Simulation summary

The positive Frank partial dislocation in BP (No. 216) (Burgers vector 1/3⟨111⟩, line along ⟨110⟩, fault plane (111), core structure: 5/7 ring, with every atom fourfold, dipole array with cores 16 Å apart) was studied in r²SCAN (remark: not checked against measurements; the cell has little or no gap, so it may not be converged), where its shortest B-P bond (at the P core) equals 1.86 Å, its longest B-P bond (at the P core) equals 2.24 Å, its shortest P-P bond (at the P core) equals 2.14 Å and its longest P-P bond (at the P core) equals 2.35 Å.